DFT (PBE) predicts that the point defect Mo_Nb in aluminium niobate in Cmmm, no. 65 (under +2% of biaxial strain in the (001) plane ({001} on the underlying tetragonal axes), 1 in 4) has a ΔE_sub of 2.67 eV.
DFT (PBE) predicts that the point defect Bi_P in molybdenum monophosphide in P3m1, no. 156 (1 in 18) has a ΔE_sub of 4.47 eV.